At the r2SCAN + spin-orbit coupling level, RhSnS (space group P2_1/c, monoclinic) (remark: The undoped crystal's own electrons and holes change the coefficient by 10 μV/K or more up to 10¹⁸ per cm³ at 300 K, up to 10¹⁹ at 600 K and up to 10²⁰ at 900 K, and the second set's often at heavier doping and lower temperature too. Those values hang on the gap, and on giving electrons and holes the same relaxation time. r2SCAN usually makes a gap too narrow. HSE06 gives these bands a gap of 0.53 eV) shows a thermoelectric power of the undoped crystal at 300 K of 342 uV/K, a thermoelectric power of the undoped crystal at 600 K of 194 uV/K and a thermoelectric power of the undoped crystal at 900 K of 136 uV/K. According to r2SCAN + spin-orbit coupling, BiMgO3 (space group P2_1/c, monoclinic) has an undoped Seebeck coefficient along the best-conducting direction at 900 K of -442 uV/K, a zero-doping Seebeck coefficient at 900 K in the second most conductive principal direction of -335 uV/K and a Seebeck coeff. (intrinsic, 3rd most conductive direction, 900 K) of -242 uV/K.